Crystal	Space group	Case	Functional	Remark	Result
amorphous HfO2 with 6.7 OH per nm²	-	reaction O-H* + Hf(NMe2)4 → O-Hf(NMe2)3* + HNMe2 (Hf(NMe2)4 = tetrakis(dimethylamido)hafnium) at a full inhibitor layer of methanethiol (bound by MeSH + OH* → CH3S* + H2O; 3.3 per nm²), 1.19 nm² cell, gas at 10 Pa	transition-state theory on rev-vdW-DF2//r²SCAN+rVV10	not checked against measurements; from a constrained structure, not a true saddle; one patch of a glass that a learned potential made; with estimated vibrations	log10 of the reverse rate constant in s⁻¹ (250 °C) 12.9; log10 of the reaction probability per collision (250 °C) -0.7
reaction Al(N(CH3)2)* + H* → Al* + HN(CH3)2* on Al-terminated θ-CuAl2(001)	-	-	harmonic transition-state theory on RPBE//rev-vdW-DF2	the saddle is only one stage's, and another may be higher; DFT didn't follow the whole path	log10 of the forward rate constant in s⁻¹ (200 °C, per site at unit coverages) 3.6; log10 of the forward rate constant in s⁻¹ (300 °C, per site at unit coverages) 5.4; log10 of the forward rate constant in s⁻¹ (400 °C, per site at unit coverages) 6.7; log10 of the backward rate constant in s⁻¹ (300 °C, per site at unit coverages) 4.2
the gas-phase dissociative electron attachment e⁻ + Si(nPr)Cl2 → Si(nPr)Cl + Cl⁻	-	-	r²SCAN-D4//ωB97X-D3(BJ)	not checked against measurements	thermochemical threshold energy at 0 K 0.15 eV
Zn/Sb co-substituted anatase TiO₂ with 1 Zn and 2 Sb on the Ti sublattice per 8 f.u.	-	most favorable arrangement found, P2 symmetry, no external stress, a ≤ b in the ideal anatase frame	LDA	not checked against measurements; includes local shifts around the defects	mean polar displacement of Ti along a 0.012 Å; mean polar displacement of Ti along b 0.012 Å; mean polar displacement of Ti along c 0.000 Å; ionic polarization from formal charges 1.8 μC/cm²
indium gallium zinc oxide (ZnInGaO₄)	#160	phosphorus substituting for gallium, Δμi = 0 for all elements, relative to the elemental phases	HSE06	not checked against measurements	formation energy with Fermi level in mid gap -0.89 eV; most stable charge with Fermi level in mid gap 2 e; formation energy with Fermi level at valence band top (charge +2) -3.93 eV
silicon carbide (SiC)	#186	C on Si's site at the quadruple Shockley stacking fault (4,4) on (0001), 4H, Zhdanov sequence towards the Si face, q = 0	PBEsol on rescaled r²SCAN geometries (VASP)	not checked against measurements	segregation energy (on the site nearest the fault plane, negative if bound, from the bulk's cubic site) 0.042 eV; segregation energy (on the lowest site near the fault, negative if bound, from the bulk's cubic site) -0.014 eV
unimolecular decomposition of PtO(OH)₂(g) to Pt(OH)₂(g) and O(g)	-	-	r²SCAN-D4//ωB97X-D3(BJ)	not checked against measurements; a ground state's spin is unsure	bond dissociation energy at 0 K 3.48 eV
the gas-phase reaction TiCl4(py) → TiCl4 + pyridine	-	py: pyridine	ωB97M(2)//PBE0-D3(BJ)	not checked against measurements	bond dissociation enthalpy at 298 K 65.9 kJ/mol